Compound & Case & Theory & Remark & ¹¹⁵In nuclear quadrupole coupling constant (C_Q) [MHz] \\
\hline
InGaZnO$_{4}$ in a low-density amorphous state at 5.53 g/cm³ & In atom (bonded to 6 O; 2.56 Å from the defect) at interstitial H (charge +1; as a hydroxyl; nearest metals Zn at 2.4 Å, Ga at 2.5 Å, Ga at 2.5 Å, In at 2.6 Å and In at 3.0 Å) & HSE06 on r2SCAN geometries & such values missed their lab check, which had only other elements; a learned potential made the glass & 250 \\